Pt$_4$Si$_3$Ge$_5$ [P-43m, no. 215] by HSE06 (remark: doubtful) => enthalpy of mixing ΔH$_{mix}$ from the Fm-3m end members PtSi$_2$ and PtGe$_2$ 29.05 meV per atom